Calculated properties

* rutile molybdenum(IV) oxide, (100)-oriented surface, film 11.7 angstroms in thickness: PBE net magnetic moment μ 0.65 Bohr magnetons per atom
* NbTiO4, (100)-oriented slab, ~10 Å slab cut parallel to {110} of the tetragonal parent structure, with Se occupying the outermost O sites: PBEsol net magnetic moment μ 0.07 Bohr magnetons per atom
* VCsBr3 (P63/mmc), (11-20)-oriented surface, film 14.9 angstroms in thickness: PBEsol (remark: not the ground state) net magnetic moment μ 0.59 Bohr magnetons per atom
* L21 Mn2VSi, (110)-oriented surface, film 5.9 angstroms in thickness: PBE (remark: doubtful) net magnetic moment μ 0.58 Bohr magnetons per atom
* FeMnSSe (Pmm2), 2D form, 2-layer stack: rVV10 (remark: doubtful: the run may have ended in a false, metastable or unconverged electronic or spin state) net magnetic moment μ 0.44 Bohr magnetons per atom
* Ni3Cu, (111)-oriented slab, ca. 8 Å thick, outermost copper exchanged for silver: PBEsol net magnetic moment μ 0.39 Bohr magnetons per atom
* PtNi (C2/m), (100)-oriented surface, film 17.4 angstroms in thickness: PBEsol net magnetic moment μ 0.56 Bohr magnetons per atom
* VTiP4O14 (P1): PBE net magnetic moment μ 0.05 Bohr magnetons per atom